{"formula": "MgZn2O3(010)", "sg": "Cmc2_1, No. 36", "case": "17.0 Å thick film", "xc": "r²SCAN", "ionization potential [eV]": 6.41}
{"formula": "Sr2CaO3", "sg": "P-3m1, No. 164", "case": "biaxially strained by -2.4% in the (0001) plane ({111} in cubic notation)", "xc": "GGA-PBE", "computed widest DOS gap near the Fermi level EF [eV]": 3.272, "computed gap between the highest occupied and lowest unoccupied levels [eV]": 3.272}